First-principles data

first intermediate of Si-Si bond rupture in the silicon model cluster Si(SiH3)F2-SiH3 by F⁻ in water, 4 further explicit waters, etchant at 1 mol/L, associative path; at this point: adduct by ωB97M-V/SMD//B3LYP-D4 => Si(central)–Si(leaving) Wiberg index 0.92, partial charge on the central Si from IAO population analysis 1.22 e, IAO partial charge of the leaving silicon atom 0.30 e
first transition state in the aqueous oxidation of the Si-Si bond of Si(OH)2-Si on an edge of a ten-atom cage cut from silicon and capped with H, as on a (100) face (a cluster model of silicon) by H2O2 with HCl, 3 further explicit waters, etchant at 1 mol/L, its parts already together, multistep oxidation; at this point: Si-O forms and H transfer by ωB97M-V/SMD//B3LYP-D4 => Si(central)–Si(leaving) Wiberg index 0.91, partial charge on the central Si from IAO population analysis 1.01 e, IAO partial charge of the leaving silicon atom -0.01 e, Wiberg bond index of the forming Si–O bond 0.41
second transition state in the aqueous cleavage of the Si-Si bond of Si(OH)3-SiH2BH3⁻ (a cluster model of boron-doped silicon) by HF2⁻, 3 further explicit waters, etchant at 1 mol/L, associative path; at this point: Si-Si breaks and H transfer by ωB97M-V/SMD//B3LYP-D4 (remark: continuum solvation is poor at so high a charge) => Si(central)–Si(leaving) Wiberg index 0.16, partial charge on the central Si from IAO population analysis 1.93 e, IAO partial charge of the leaving silicon atom -0.30 e
SiF3-SiH2OH(aq), before any attack on the bond shown by the dash by ωB97M-V/SMD//B3LYP-D4 => Si(central)–Si(leaving) Wiberg index 0.88, partial charge on the central Si from IAO population analysis 1.65 e, IAO partial charge of the leaving silicon atom 0.85 e, HOMO energy -10.710 eV, LUMO energy (may be a diffuse state) 0.582 eV
second intermediate in the aqueous oxidation of the Si-Si bond of Si(OH)3-SiH2BH3⁻ (a cluster model of boron-doped silicon) by peracetic acid, 3 further explicit waters, etchant at 1 mol/L, multistep oxidation; at this point: adduct by ωB97M-V/SMD//B3LYP-D4 => Si(central)–Si(leaving) Wiberg index 0.88, partial charge on the central Si from IAO population analysis 1.44 e, IAO partial charge of the leaving silicon atom 0.28 e
first transition structure for aqueous OH⁻ scission of the Si-Si bond of the silicon cluster model Si(SiH3)3-SiH3, 3 further explicit waters, etchant at 1 mol/L, associative path; at this point: Si-O forms by ωB97M-V/SMD//B3LYP-D4 => Si(central)–Si(leaving) Wiberg index 0.83, partial charge on the central Si from IAO population analysis 0.10 e, IAO partial charge of the leaving silicon atom 0.20 e, Wiberg bond index of the forming Si–O bond 0.23
the intermediate in the aqueous cleavage of the Si-Si bond of SiHF2-SiH3 (a cluster model of silicon) by HF with H3O⁺, 3 further explicit waters, etchant at 1 mol/L, its parts already together, associative path; at this point: adduct by ωB97M-V/SMD//B3LYP-D4 => Si(central)–Si(leaving) Wiberg index 0.93, partial charge on the central Si from IAO population analysis 1.32 e, IAO partial charge of the leaving silicon atom 0.30 e
second transition state in the aqueous cleavage of the Si-Si bond of SiF3-Si(SiH3)(GeH3)2 (a cluster model of SiGe) by water, 3 further explicit waters, in pure water, associative path; at this point: Si-Si breaks and 2 H transfers by ωB97M-V/SMD//B3LYP-D4 => Si(central)–Si(leaving) Wiberg index 0.17, partial charge on the central Si from IAO population analysis 2.06 e, IAO partial charge of the leaving silicon atom -0.43 e
first transition state in the aqueous cleavage of the Si-Si bond of Si(OH)3-Si(OH)3 (a cluster model of silicon) by OH⁻, 3 further explicit waters, etchant at 1 mol/L, associative path; at this point: Si-O forms by ωB97M-V/SMD//B3LYP-D4 => Si(central)–Si(leaving) Wiberg index 0.80, partial charge on the central Si from IAO population analysis 1.41 e, IAO partial charge of the leaving silicon atom 1.45 e, Wiberg bond index of the forming Si–O bond 0.20
first transition state in the aqueous cleavage of the Si-Si bond of SiF3-SiH2PH2 (a cluster model of phosphorus-doped silicon) by water, 3 further explicit waters, in pure water, associative path; at this point: Si-O forms and H transfer by ωB97M-V/SMD//B3LYP-D4 => Si(central)–Si(leaving) Wiberg index 0.88, partial charge on the central Si from IAO population analysis 1.66 e, IAO partial charge of the leaving silicon atom 0.29 e, Wiberg bond index of the forming Si–O bond 0.24
TS2, oxidation of Si-Si by the HO2⁻ ion in water, cluster SiF3-SiH2SiH3 (silicon model), 3 further explicit waters, etchant at 1 mol/L, multistep oxidation; at this point: Si-O forms and 3 H transfers by ωB97M-V/SMD//B3LYP-D4 => Si(central)–Si(leaving) Wiberg index 0.75, partial charge on the central Si from IAO population analysis 1.66 e, IAO partial charge of the leaving silicon atom 0.04 e, Wiberg bond index of the forming Si–O bond 0.48